Simulation summary

monoclinic HfO2 (space group P21/c), La on Hf's site next to interstitial Li, charge 0 | r2SCAN | Q_O (Bader, single atom at r = 1.0 Å from the defect centre): -1.33 e | Q_O (Bader, single atom at r = 2.2 Å from the defect centre): -1.34 e | Q_O (Bader, single atom at r = 2.3 Å from the defect centre): -1.34 e | avg. Bader charge (2 O sites, 2.6 Å from defect center): -1.30 e | Q_Hf (Bader, single atom at r = 2.7 Å from the defect centre): 2.60 e | Q_Hf (Bader, single atom at r = 2.9 Å from the defect centre): 2.62 e
cubic indium oxide, V<sub>O</sub>–Hf<sub>In</sub>, at the In site with 6 O neighbors (average distance 2.19 Å), spin moment 1 μB in the +2 charge state and 0 μB in the +1 charge state | HSE06 (remark: the pair isn't bound at some charges; the host also self-traps holes; from an extrapolated curve; such barriers missed their lab check, and real ones can be far lower) | Marcus barrier for hole capture in charge state +1: 1.06 eV
SiH<sub>3</sub>SiH<sub>2</sub>SiH<sub>2</sub> on PF<sub>3</sub>-covered, Si-terminated Mo<sub>3</sub>Si(110) (PF<sub>3</sub> coverage 3.7 nm⁻²), slab cell with a surface area of 1.35 nm² | r2SCAN+rVV10//rev-vdW-DF2 (remark: the same calculation in rev-vdW-DF2 missed its lab check on clean surfaces; an adsorbate has partly split) | coverage-induced change in adsorption energy from the clean surface (positive if weaker): 0.65 eV
wurtzite AlN (space group P63mc), B on Al's site next to a vacancy of N, net spin 1 μB at charge 0 and 0 μB at charge -1 | HISS + one-dimensional multiphonon theory with HSE06 coupling (remark: a lower electronic state was found; one vibration describes it poorly; near or past the s-wave limit, so it only shows fast capture; depends on where the coupling is taken; such values missed their lab check badly, and real capture can be far faster) | σ<sub>n</sub>(T = 300 K) for direct multiphonon capture of an electron at a defect of charge 0: 3.8e-13 cm²
BN (space group F-43m), interstitial Mg at the perfect screw dislocation, Burgers vector 1/2⟨110⟩, line along ⟨110⟩, lowest core structure found, one defect per 10.2 Å of line | HSE06 on r2SCAN geometries (remark: not checked against measurements) | lowest-formation-energy charge state in the dislocation core, E<sub>F</sub> at midgap: 0.00 e | thermodynamically stable defect charge state in bulk, midgap Fermi level: 2 e | +1/0 charge-state transition energy at the dislocation core, referenced to the bulk valence band edge: 2.37 eV | 0/-1 charge-state transition energy at the dislocation core, referenced to the bulk valence band edge: 3.77 eV | -1/-2 charge-state transition energy at the dislocation core, referenced to the bulk valence band edge: 3.79 eV | Fermi level above the bulk VBM at which the defect in the bulk changes between charge states +2 and 0: 2.90 eV
one Ca atom on free-standing monolayer 1H-MoSe2 with a vacancy of one Mo and three of its Se neighbours (cut from the upper face) | RPBE on r2SCAN+rVV10 geometries (remark: the same calculation in r2SCAN+rVV10 missed its lab check; the saddle is unconfirmed) | transition-state energy for penetration relative to the free atom: -2.34 eV | energy of the penetration transition state referenced to the adatom on the pristine sheet: -1.90 eV
reaction Ni(iPr-dad)2(g) + 2 SiH3CH3(g) → NiSi2(s) + 2 iPr-dad(g) + C2H2(g) + 5 H2(g), iPr-dad: 1,4-diisopropyl-1,4-diazabutadiene | rev-vdW-DF2 (remark: this method missed its lab check, putting depositions too far uphill) | ΔE<sub>elec</sub> of reaction: 3.41 eV | thermodynamic driving force as ΔG of reaction at 200 °C, each gas at 1 bar: -0.37 eV | thermodynamic driving force as ΔG of reaction at 300 °C, each gas at 1 bar: -1.03 eV | thermodynamic driving force as ΔG of reaction at 400 °C, each gas at 1 bar: -1.71 eV
fully OH-capped 4H-SiC(0001) surface, one OH per topmost Si, ordered monolayer of the silanetriol C7H10O3Si (O-H* + R-Si(OH)3 → O-Si(OH)2R* + H2O, R = benzyl), surface density 4.07 molecules per nm², 2 in each cell | r2SCAN+rVV10 on rev-vdW-DF2 geometries (remark: not checked against measurements; on the hexagonally stacked one of this polytype's two terraces; the silanes aren't cross-linked) | average reaction energy per adsorbate (uncoated surface and gas as reference, negative = favourable): -0.74 eV
reaction Al(CH3)2(Cp)* → Al(CH3)2* + (Cp)* on Al/Cu-terminated η2-CuAl(001) (axes b < c < a) | r2SCAN+rVV10//rev-vdW-DF2 (remark: the same calculation in rev-vdW-DF2 missed its lab check) | barrier height from the adsorbed reactant to the transition state: 0.23 eV | E<sub>TS</sub> − E(gas-phase reactant): -1.46 eV
Si(111)–SiO<sub>2</sub> interface, Si atom (bonded to 4 Si at 2.38 to 2.48 Å; 1.4 Å from the defect's centre; 0.4 Å into the Si from the interface) at an O vacancy (charge 0; 1.0 Å into the amorphous SiO2 from the interface) in a stack | r2SCAN ΔSCF on HSE06 geometries (remark: atoms' shifts narrowly missed their lab check; one small model of the interface; the frozen core made Si's shifts 12% too large in test molecules) | Si 2p CLS vs. the average BE inside defect-free Si: 0.31 eV
amorphous Ga-Zn oxide (Ga:Zn = 1:1), O atom (bonded to 4 Zn; 3.13 Å from the defect) at an O vacancy (charge +2; the missing O was bonded to 2 Ga and 2 Zn; nearest metals Ga at 1.9 Å, Zn at 2.2 Å, Zn at 2.3 Å, Ga at 3.3 Å and Zn at 3.6 Å) | LAK on r2SCAN geometries (remark: such values missed their lab check; a learned potential made the glass; includes a lasting rearrangement of the glass) | ¹⁷O quadrupolar coupling constant C_Q: -1.27 MHz
HZO (HfZrO<sub>4</sub>) (space group Pc), V<sub>O</sub>–Sr<sub>Hf</sub>, polar orthorhombic phase, alternating Hf/Zr (001) layers, charge state -1, S = 1/2, O site coordinated by 2 Hf and 1 Zr (average distance 2.11 Å), approximately C1 symmetry | DD-PBE0 on HSE06 geometries | net spin magnetization summed over all Hf sites: 0.17 electrons | net spin magnetization summed over all O sites: 0.32 electrons | net spin magnetization summed over all Sr sites: 0.16 electrons | net spin magnetization summed over all Zr sites: 0.36 electrons
slab model of the orthorhombic Pca21 ZrO<sub>2</sub> (111) surface (free-standing, 6 cation layers), polar axis along c, 1×2 supercell (92 Å²) with 2 OH⁻ adsorbed on the positive surface and 2 H⁺ on the negative surface, 2 La substituting for Zr and 1 oxygen vacancy, dopants in the outermost cation layer of the negative polar surface | r2SCAN+rVV10 (remark: not checked against measurements; includes a lasting rearrangement of the host) | ΔE<sub>sol</sub>(La) (hex. La<sub>2</sub>O<sub>3</sub> in, monoclinic ZrO<sub>2</sub> out): -0.986 eV per La
a-InGaZnO (In:Ga:Zn = 2:3:1), Zn atom (bonded to 4 O; to 5 O without the defect; 3.56 Å from the defect) at interstitial H (charge -1; as H on metal; nearest metals Zn at 1.6 Å, Ga at 1.7 Å, Ga at 3.2 Å, Ga at 3.5 Å and Zn at 3.6 Å) | LAK on r2SCAN geometries (remark: such values missed their lab check; a learned potential made the glass; usually not the lowest form at this charge) | ⁶⁷Zn quadrupole coupling constant (C_Q): 26.6 MHz
wurtzite gallium nitride (space group P6<sub>3</sub>mc), point defect Re<sub>Ga</sub>, charge +1, spin 1/2, about Cs symmetry, nucleus: Ga with 4 N at 1.94 to 1.97 Å, 3.34 Å from the atom with the most spin | PBEsol on HSE06 geometries (remark: the isotropic part lacks core polarization) | ⁶⁹Ga isotropic hyperfine coupling: -7.31 MHz | b(⁶⁹Ga) (axial hf term, A∥ = a + 2b): -0.50 MHz
clean aluminum (111) surface, ordered monolayer of the thiol C12H10S (R-SH → RS* + ½ H2, R = biphenyl-4-yl), surface density 4.84 molecules per nm², 2 in each cell | optB88-vdW on rev-vdW-DF2 geometries (remark: this kind of calculation missed its lab check; such changes were mostly too negative; noisy by about 0.05 eV; a thicker slab binds a little more weakly) | work function change upon coating: -0.66 eV
CoH(PF<sub>3</sub>)<sub>4</sub>* decomposition to Co(PF<sub>3</sub>)<sub>4</sub>* + H* over Co/Si-terminated CoSi(100) with 12.8 atoms/nm² of predeposited silicon, slab cell with a surface area of 1.56 nm² | harmonic transition-state theory on RPBE//rev-vdW-DF2 (remark: no saddle was found on the path; the reactant is unbound in this method, so this means little) | log10 of the forward rate coefficient in s⁻¹ at 200 °C: 7.2 | log10 of the forward rate coefficient in s⁻¹ at 300 °C: 8.4 | log10 of the forward rate coefficient in s⁻¹ at 400 °C: 9.2
Ir at a Σ = 13 (510)[001] symmetric tilt GB in body-centred cubic Mo, solute coverage of one atom per 0.76 nm² | r2SCAN (remark: only its sign was checked against measurements) | free-surface minus interface segregation energy per solute atom (Rice-Wang, negative = embrittling), with the solute at its as-cleaved surface site: -0.35 eV | solute-induced change in work of separation, without solute migration to a more stable surface site: -0.07 J/m²
hexagonal lanthanum oxide, point defect Co<sub>La</sub> | r2SCAN with HSE06 band edges (remark: less sure for a partly filled d or f shell; r2SCAN misplaces the host's 4f levels; the host's gap may be too narrow; this method missed its lab check) | (−1/−2) defect level above the top of the valence band: 3.86 eV | (−1/−2) defect level below the bottom of the conduction band: 1.42 eV | (−2/−3) defect level above the top of the valence band: 4.82 eV | (−2/−3) defect level below the bottom of the conduction band: 0.46 eV
heavily doped Ge (Fd-3m) with V substituting for 0.781% of the host atoms (3.4×10²⁰ cm⁻³), periodic neutral impurities, r2SCAN lattice of the undoped host, spin-orbit coupling neglected, conduction band minimum taken at the L point | TASK on r2SCAN geometries (remark: not checked against measurements) | E<sub>V</sub> − E<sub>F</sub> (undoped host with the same number of holes in jellium): 0.235 eV
Y<sub>2</sub>O<sub>3</sub> (bulk) (space group Ia-3), etch reaction 1/2 Y2O3(s) + 3 CH3COOH(g) → Y(CH3COO)3(g) + 1.5 H2O(g) | rev-vdW-DF2//r2SCAN+rVV10 (remark: only r2SCAN+rVV10 has a lab check's verdict) | overall reaction energy, normalized per atom removed: 0.34 eV
Si2N2O (space group Cmc21), B on Si's site next to C on N's site, charge -1, spin 1/2, about C1 symmetry, nucleus: Si with 1 O at 1.63 Å, 2 N at 1.72 to 1.75 Å and 1 C at 1.81 Å, 1.81 Å from the atom with the most spin | HSE06 | spin density integrated over the atom's Voronoi cell: 0.025 electrons | N<sub>s</sub>↑ − N<sub>s</sub>↓ in the atom's PAW sphere: -0.005 electrons | PAW-sphere p spin population of the atom: -0.004 electrons | d-orbital spin population in the atom's PAW sphere: 0.012 electrons
Ru(PhEt)(chd) adsorbed on Ru(10-15) precovered with 1.2 PhEt per nm², 1.69 nm² cell, PhEt: ethylbenzene, chd: 1,3-cyclohexadiene | optB88-vdW//rev-vdW-DF2 (remark: the same calculation in rev-vdW-DF2 missed its lab check on clean surfaces; an adsorbate's ring lies on the surface, and has nearly left its metal; a bond is so stretched that an adsorbate may be little more than its pieces; an adsorbed state may be short-lived) | coverage-induced change in adsorption energy from the clean surface (positive if weaker): 0.17 eV
gas-phase silylation Co(EtCp)2 + SiH4 → Co(EtCp)(SiH3) + EtCpH, EtCpH: 1-ethylcyclopentadiene | PBE0-D3(BJ)//ωB97X-D3(BJ) (remark: not checked against measurements) | Δ<sub>r</sub>H(298 K): 127.0 kJ/mol
antipolar orthorhombic (Pbca) HfO2 with Sc on 12.5% of the cation sites and compensating vacancies on 3.12% of the O sites, clamped to the polar phase's (001) plane at 0% biaxial strain, in its own lowest orientation, one quasi-random Hf28Sc4O62 cell | r2SCAN (remark: not checked against measurements) | energy difference from the polar Pca2_1 film, E − E<sub>film</sub>(Pca2_1): -7.6 meV per formula unit
rutile (titanium dioxide), point defect Ni<sub>Ti</sub>, spin state with total moment 1 μB for defect charge -1 and 2 μB for defect charge -2 | HSE06 + one-dimensional multiphonon theory (remark: depends on the cell's size; the host also self-traps holes; other routes probably dominate; such values missed their lab check badly, and real capture can be far faster) | hole trapping cross-section at 300 K, direct multiphonon mechanism, trap charge -2 before capture: 1.8e-18 cm² | hole trapping cross-section at 150 K, direct multiphonon mechanism, trap charge -2 before capture: 3.1e-18 cm² | hole trapping cross-section at 450 K, direct multiphonon mechanism, trap charge -2 before capture: 1.3e-18 cm² | direct multiphonon hole capture coefficient at 300 K for the defect in charge state -2: 1.3e-11 cm³/s | activation energy of the hole capture cross section near 300 K for charge state -2: -0.02 eV
a-InGaZnO (In:Ga:Zn = 3:2:1), Zn atom (bonded to 4 O; 3.74 Å from the defect) at an O vacancy (charge +2; the missing O was bonded to 1 In, 1 Ga and 1 Zn; nearest metals Ga at 2.2 Å, In at 2.5 Å, Zn at 2.6 Å, In at 3.1 Å and Ga at 3.5 Å) | r2SCAN (remark: not checked against measurements; a learned potential made the glass; without the cell's charged background, about 0.2 eV higher per unit of positive charge; with the core hole its sign may differ) | ΔE<sub>B</sub>(Zn 1s, initial state) with respect to the pristine-film Zn average: 0.27 eV | Zn 1s binding energy shift without final-state effects, relative to the same atom in the absence of the defect: 0.15 eV
rutile tin dioxide, antimony interstitial migration, path: the lowest for long-range travel along one line, charge +3 | HSE06 (remark: not checked against measurements) | migration energy ΔE<sub>m</sub>: 1.57 eV | migration volume (positive if pressure raises the barrier): -2.9 Å³ | ∂E<sub>m</sub>/∂ε<sub>biax</sub> in the (001) plane, tensile strain positive: 169 meV/% | strain sensitivity of the diffusion (migration) barrier, ∂E<sub>m</sub>/∂ε, uniaxial stress along [100], tension positive: 35 meV/%
reaction in which Br2 in water oxidizes the aluminum–antimony bond of the AlSb model cluster AlCl2(H2O)-SbH2, 3 further explicit waters, etchant at 1 mol/L, one-step oxidation | ωB97M-V/SMD//B3LYP-D4 (remark: this method missed its lab check; no saddle was found, so a constrained structure stands in for it; includes the metal's uptake of water; the metal may hold too few waters) | Gibbs energy of the transition state relative to the separated reactants (Sb-Br forms, Al-Sb breaks and Br-Br breaks, 25 °C): 7.9 kJ/mol
molybdenum disilicide (MoSi<sub>2</sub>) (space group I4/mmm), cleavage along a (001) plane doped with Sb at Si sites, C11b-type structure, Sb coverage 2.44 nm⁻² (1 per 4 in-plane primitive cells), neutral supercell, cut across a 1.33 Å interplanar gap, both faces Si-terminated | r2SCAN | unrelaxed E<sub>sep</sub> (opening δ = 0.25 Å): 0.351 J/m² | unrelaxed E<sub>sep</sub> (opening δ = 0.45 Å): 0.910 J/m² | unrelaxed E<sub>sep</sub> (opening δ = 0.57 Å): 1.283 J/m² | unrelaxed E<sub>sep</sub> (opening δ = 0.65 Å): 1.533 J/m² | unrelaxed E<sub>sep</sub> (opening δ = 0.9 Å): 2.270 J/m² | unrelaxed E<sub>sep</sub> (opening δ = 1.4 Å): 3.287 J/m²
an extra Sn atom in hydrogenated amorphous silicon, with 10% H, Fermi level at mid-gap | DD-PBE0 on r2SCAN geometries (remark: not checked against measurements; a learned potential made the glass; no lower charge was tried) | lowest-energy charge state: 0.00 e
amorphous Ga-Zn oxide (Ga:Zn = 1:2), O atom (neighbours Zn at 1.80 Å (which has 3 O), Ga at 1.89 Å (4 O), Zn at 1.99 Å (5 O), Zn at 2.16 Å (4 O); 3.59 Å from the defect) at an O vacancy (charge +2; the missing O was bonded to 1 Ga and 3 Zn; nearest metals Zn at 2.5 Å, Zn at 2.7 Å, Zn at 2.8 Å, Zn at 2.9 Å and Ga at 3.0 Å), 1 eV broadening, energy scale calibrated to ZnO's measured peak | r2SCAN with a full core hole (remark: not checked against measurements; a learned potential made the glass; includes a lasting rearrangement of the glass) | O K-edge XAS peak cross-section (1st of 2 peaks): 1.00 Mb | maximum cross-section σ<sub>max</sub> of O K-edge absorption peak 2 of 2: 0.53 Mb